Calculated properties

Formula & Symmetry & Theory & ħω_p [eV] & rms Fermi velocity ⟨v_F²⟩^(1/2) [×10⁵ m/s] & ρ$_{0λ}$ product [×10⁻¹⁶ Ω m²] & Minimum plasma frequency [eV] & Largest principal plasma frequency [eV] & Figure of merit ρλ along the optimal transport axis [×10⁻¹⁶ Ω m²] \\
\hline
Au$_6$CuCr & P4/mmm, no. 123 & r²SCAN & 5.62 & 8.52 & 14.3 & 5.32 & 5.76 & 14.0 \\
GaTi$_4$P & P4/mcc, no. 124 & r²SCAN & 2.89 & 3.26 & 21.2 & 2.27 & 3.84 & 13.0 \\